First-principles data

Within PET-MAD, by classical dynamics at 300 K, La2Al2Si3 [C2/m] (temperature: 1200) is found to have a linear thermal expansion coefficient at 300 K from molecular dynamics with a universal interatomic potential of 12.1 ppm/°C.